DFT results

Compound & Symmetry & Case & Theory & Remark & Result \\
\hline
Ca$_6$Si$_2$O & P2$_1$/c, No. 14 & hydrogen interstitial & a hydrogen-like model (on r2SCAN's band mass) & a hydrogen-like estimate & depth of the defect donor level below the conduction band edge (DD-RSH-CAM functional) 0.01 eV; deepest defect level from the nearest band edge (DD-RSH-CAM) 0.01 eV \\
monoclinic Ga$_2$O$_3$ & - & phosphorus interstitial & the study of a defect in DD-RSH-CAM (with r2SCAN's lattice and size correction) & - & depth of the defect donor level below the conduction band edge (DD-RSH-CAM functional) 1.27 eV; DD-RSH-CAM acceptor ionisation energy of the defect, measured from the valence band edge 4.46 eV; deepest defect level from the nearest band edge (DD-RSH-CAM) 1.97 eV \\
PtK$_2$As$_2$ & Cmcm, No. 63 & hydrogen interstitial & the study of a defect in DD-RSH-CAM (with r2SCAN's lattice and size correction) & - & depth of the defect donor level below the conduction band edge (DD-RSH-CAM functional) 0.73 eV; DD-RSH-CAM acceptor ionisation energy of the defect, measured from the valence band edge 0.80 eV; deepest defect level from the nearest band edge (DD-RSH-CAM) 0.73 eV; DD-RSH-CAM formation energy of H_i⁺ at the VBM referenced to H$_2$ gas 0.67 eV \\
SnK$_2$P$_2$ & Ibam, No. 72 & cadmium interstitial & the study of a defect in DD-RSH-CAM (with r2SCAN+rVV10's lattice and size correction) & - & depth of the defect donor level below the conduction band edge (DD-RSH-CAM functional) 0.81 eV; deepest defect level from the nearest band edge (DD-RSH-CAM) 1.23 eV \\
AlBiS$_3$ & Ama2, No. 40 & copper interstitial & the study of a defect in DD-RSH-CAM (with r2SCAN+rVV10's lattice and size correction) & - & depth of the defect donor level below the conduction band edge (DD-RSH-CAM functional) 0.55 eV; DD-RSH-CAM acceptor ionisation energy of the defect, measured from the valence band edge 2.47 eV; deepest defect level from the nearest band edge (DD-RSH-CAM) 0.88 eV \\
GeAs4Se8 & F-43m & interstitial As & a hydrogen-like model (on r2SCAN+rVV10's band mass) & a hydrogen-like estimate & depth of the defect donor level below the conduction band edge (DD-RSH-CAM functional) 0.00 eV \\
CaSn2P2 & P63/mmc & interstitial Mg & the study of a defect in DD-RSH-CAM (with r2SCAN+rVV10's lattice and size correction) & - & depth of the defect donor level below the conduction band edge (DD-RSH-CAM functional) 0.70 eV; DD-RSH-CAM acceptor ionisation energy of the defect, measured from the valence band edge 0.35 eV; deepest defect level from the nearest band edge (DD-RSH-CAM) 0.35 eV \\
SnCdAg$_2$Se$_3$S & Cm, No. 8 & substitutional germanium on the silver site & a hydrogen-like model (on r2SCAN+rVV10's band mass) & a hydrogen-like estimate & depth of the defect donor level below the conduction band edge (DD-RSH-CAM functional) 0.01 eV \\
alpha-ZnP$_2$ & - & silicon interstitial & the study of a defect in DD-RSH-CAM (with r2SCAN's lattice and size correction) & - & depth of the defect donor level below the conduction band edge (DD-RSH-CAM functional) 1.14 eV; DD-RSH-CAM acceptor ionisation energy of the defect, measured from the valence band edge 1.95 eV; deepest defect level from the nearest band edge (DD-RSH-CAM) 1.04 eV \\
Ga$_3$ScN$_4$ & Cm, No. 8 & silver interstitial & a hydrogen-like model (on r2SCAN's band mass) & a hydrogen-like estimate & depth of the defect donor level below the conduction band edge (DD-RSH-CAM functional) 0.02 eV \\
S$_8$O & Pca2$_1$, No. 29 & bromine interstitial & the study of a defect in DD-RSH-CAM (with r2SCAN+rVV10's lattice and size correction) & - & depth of the defect donor level below the conduction band edge (DD-RSH-CAM functional) 2.19 eV; DD-RSH-CAM acceptor ionisation energy of the defect, measured from the valence band edge 2.25 eV; deepest defect level from the nearest band edge (DD-RSH-CAM) 2.19 eV \\
MgTe & F-43m, No. 216 & copper interstitial & the study of a defect in DD-RSH-CAM (with r2SCAN+rVV10's lattice and size correction) & - & depth of the defect donor level below the conduction band edge (DD-RSH-CAM functional) 0.61 eV; DD-RSH-CAM acceptor ionisation energy of the defect, measured from the valence band edge 3.43 eV; deepest defect level from the nearest band edge (DD-RSH-CAM) 0.61 eV \\
4H-SiC & - & chlorine interstitial & the study of a defect in DD-RSH-CAM (with r2SCAN's lattice and size correction) & - & depth of the defect donor level below the conduction band edge (DD-RSH-CAM functional) 0.46 eV; deepest defect level from the nearest band edge (DD-RSH-CAM) 0.46 eV \\
Tl$_2$GeTeO$_6$ & R3, No. 146 & cadmium interstitial & the study of a defect in DD-RSH-CAM (with r2SCAN+rVV10's lattice and size correction) & - & depth of the defect donor level below the conduction band edge (DD-RSH-CAM functional) 2.48 eV; deepest defect level from the nearest band edge (DD-RSH-CAM) 1.49 eV \\
pyrochlore-type Sc$_2$Si$_2$O$_7$ & - & magnesium interstitial & the study of a defect in DD-RSH-CAM (with r2SCAN's lattice and size correction) & - & depth of the defect donor level below the conduction band edge (DD-RSH-CAM functional) 1.19 eV; deepest defect level from the nearest band edge (DD-RSH-CAM) 1.47 eV \\
SnIn$_2$ZnAs$_4$ & I-42m, No. 121 & fluorine interstitial & the study of a defect in DD-RSH-CAM (with r2SCAN+rVV10's lattice and size correction) & - & depth of the defect donor level below the conduction band edge (DD-RSH-CAM functional) 0.61 eV; DD-RSH-CAM acceptor ionisation energy of the defect, measured from the valence band edge 0.09 eV; deepest defect level from the nearest band edge (DD-RSH-CAM) 0.09 eV \\